Calculated properties

[r²SCAN] InGaZnO4 quenched into the amorphous state at 3 K ps⁻¹, O atom (bonded to 2 In and 1 Ga; 3.09 Å from the defect) at interstitial H (charge +1; as a hydroxyl; nearest metals Zn at 2.6 Å, Ga at 2.6 Å, Zn at 2.7 Å, In at 2.8 Å and In at 3.2 Å) (remark: not checked against measurements; a learned potential made the glass; includes a lasting rearrangement of the glass; without the cell's charged background, about 0.2 eV higher per unit of positive charge; with the core hole its sign may differ): initial-state O 1s binding energy relative to the average for oxygen in the defect-free film = 0.08 eV, initial-state oxygen 1s core-electron binding energy minus that of the same atom without the defect = 0.07 eV